DFT results

rhombohedral CrSnSe₃ [No. 148] by r2SCAN+rVV10 → computed Eg (1L) 0.99 eV, computed monolayer minimum same-spin direct bandgap 1.15 eV, computed Eg (monolayer, with SOC) 0.99 eV
Y6MoO12 [R-3], Nb on Mo's site by r2SCAN with HSE06 band edges → ε(0/1-) − Ev 0.91 eV, Ec − ε(0/1-) 2.73 eV
monoclinic GeSiS₃ [No. 14], Al on the Si site by r2SCAN+rVV10 with HSE06 band edges (remark: further charges may be stable) → ε(0/1-) − Ev 0.64 eV, Ec − ε(0/1-) 2.26 eV
high-temperature yttrium tetrahydroborate, B vacancy defect by r2SCAN with HSE06 band edges → number of unpaired electrons in the +1 charge state 0.00, number of unpaired electrons in the 0 charge state 1, number of unpaired electrons in the -1 charge state 0.00
columbite titanium(IV) oxide, S on the O site by hybrid DFT (HSE06) (remark: further charges may be stable) → ε(4+/0) − Ev 2.57 eV, Ec − ε(4+/0) 1.62 eV
sulvanite Cu₃NbTe₄ [No. 215], (110) facet, terminated by half a plane of Cu₂Te₂, with CuNbTe₂ beneath, from the bulk band edges by r2SCAN+rVV10 → ionization potential (IP) 4.63 eV
Bi₂Sb₆Te₉ [No. 166], randomly substituted solid solution by r2SCAN+rVV10 → E_mix 1.0 meV/atom, interaction parameter Ω 0.011 eV per shared site, crystal density 6.76 g/cc, volume in excess of the Vegard's law prediction 0.2 %
monoclinic Hf₃SnO₈ [No. 3], O interstitial by r2SCAN with HSE06 band edges → 0–0 transition energy for hole capture starting from charge state -1 2.81 eV, relaxation energy for hole capture in charge state -1 1.95 eV, emission maximum assuming radiative hole capture by a center of charge -1 0.86 eV, emission FWHM at room temperature for hole capture in charge state -1 0.79 eV
monoclinic Ba₂PtIn [No. 8] by r2SCAN+rVV10 → monolayer thickness t (top to bottom atomic plane) 4.05 Å, d_interlayer (bulk) 8.43 Å, nearest atom-pair distance across the interlayer gap 4.86 Å
diamond cubic Si [Fd-3m], Gd on Si's site by r2SCAN with HSE06 band edges → emission FWHM at room temperature for hole capture in charge state -1 0.26 eV
monoclinic K₂Fe(SO₄)₂·6H₂O [No. 14], (001) facet, terminated by H (out of OH₂), with H, OH (out of OH₂), 2 O, H, K, SO₂H, O, H, FeO₂, H, O, SO₂H, K, H, 2 O, OH₂, H, H, OH₂ and 2 O beneath by r2SCAN+U → depth of empty surface states below the conduction band minimum 0.26 eV, half the trace of the surface stress tensor (tensile positive) 0.2 N/m
scheelite-type scandium orthovanadate [No. 88], Mg on the Sc site, in the growth environment that most promotes this defect by r2SCAN with HSE06 band edges → E_form at the VBM (q = +1) 1.22 eV, E_form at the VBM (q = -1) 3.01 eV
Cu2NpI6 [C2/m] by r2SCAN+rVV10 → energy of exfoliation 11.5 meV/Å², layer exfoliation energy (ΔE_exf) 64 meV/atom, exfoliation energy relative to a lower-energy bulk stacking 13.3 meV/Å², monolayer DOS at EF 0.52 per eV per atom, work function of the layer 5.70 eV
YPtAs [P63/mmc], (0001) surface, ending in half a plane of Y over Pt by DFT (r2SCAN) → electron work function 2.18 eV
polar orthorhombic hafnium dioxide [No. 29], La-Ta pair (La_Hf–Ta_Hf) by DFT (r2SCAN) → metastable ε(1-/2-) − Ev 4.47 eV, metastable ε(2-/3-) − Ev 4.38 eV
chiolite (Na₅Al₃F₁₄), (101) facet, F-terminated, with F and F beneath, from the bulk band edges by hybrid DFT (HSE06) → EA 1.34 eV
alpha-quartz GeO2 [P3121], P on Ge's site next to a vacancy of Ge by DFT (r2SCAN) (remark: P_Ge–v_Ge(-3) may not be converged; P_Ge–v_Ge can rearrange into a lower defect) → ε(1-/3-) − Ev 3.24 eV
cubic Li₂RhGa [No. 216], neutral Rh vacancy defect, in the rhodium-rich limit by DFT (r2SCAN) → defect formation energy 1.21 eV
tetragonal Cd₂GeSiAs₄ [No. 82], (110) facet, As-terminated, with CdGe beneath, from the bulk band edges by hybrid DFT (HSE06) → EA 4.19 eV
monoclinic Cs(NH₃)OH [No. 14], (011) facet, terminated by H (out of NH₂O), with NHO (out of NH₂O) and CsH beneath by r2SCAN+rVV10 → outward relaxation of surface H atoms relative to the slab center 0.17 Å
Ni8N [Fm-3m], (110) surface, ending in half a plane of Ni over Ni4N by DFT (r2SCAN) → specific surface energy 2.09 J/m²
cubic Fe₂VSi [No. 225], (100) facet, terminated by half a plane of VSi, with 2 Fe beneath by DFT (r2SCAN) → half the trace of the surface stress tensor (tensile positive) 4.1 N/m
Sb3AsSe6 [P21/m], Sb vacancy, site 2e at 0.43 0.25 0.86 by hybrid DFT (HSE06) (remark: further charges may be stable) → ε(1+/3-) − Ev 0.08 eV, Ec − ε(1+/3-) 0.31 eV
β-lithium metatitanate [No. 15], (001) facet, terminated by half a plane of Li, with 3 O beneath by DFT (r2SCAN) → half the trace of the surface stress tensor (tensile positive) -1.4 N/m
tetragonal MgAs₄ [No. 92], Se on the As site, Wyckoff position 8b at (0.02, 0.9, 0.13), most favourable chemical potential limit for the defect by r2SCAN with HSE06 band edges → E_form at the VBM (q = +1) 0.63 eV, E_form at the VBM (q = 0) 1.65 eV, E_form at the VBM (q = -1) 3.01 eV
cubic Ti₃AlC [No. 221], neutral Al vacancy defect, in the aluminum-rich limit by DFT (r2SCAN) → formation energy before relaxation 3.99 eV, net magnetic moment change Δμ 0.0 Bohr magnetons
Heusler Au₂ZrIn, (100) facet, ZrIn-terminated, with 2 Au beneath and, on the other side, terminated by 2 Au, with ZrIn beneath by DFT (r2SCAN) → mean specific surface energy 1.41 J/m², azimuthally averaged mean surface stress (tensile > 0) 1.8 N/m
Mg2B24C [P-4n2], B vacancy, site 8i at 0.08 0.33 0.6, in the growth that favours it most by r2SCAN with HSE06 band edges → E_form (EF at midgap) 3.28 eV
tetragonal BiCu₂O₄ [No. 88], (211) facet, Cu-terminated, with O beneath, from the bulk band edges by DFT (r2SCAN) → ionization potential (IP) 5.43 eV
monoclinic dimagnesium tricarbide (Mg₂C₃) [No. 12], (010) facet, Mg₂C₃-terminated, with Mg₂C₃ beneath, from the bulk band edges by DFT (r2SCAN) → EA 2.33 eV
monoclinic Fe(TeO₃)F [No. 14], (011) facet, F-terminated, with F and TeO beneath, from the bulk band edges by r2SCAN+U → ionization potential (IP) 8.10 eV
Sr3AsN [Pnma], (121) surface, ending in Sr (out of 4 Sr) over 3 Sr (out of 4 Sr) and Sr, from the bulk band edges by r2SCAN+rVV10 → ionization potential (IP) 1.84 eV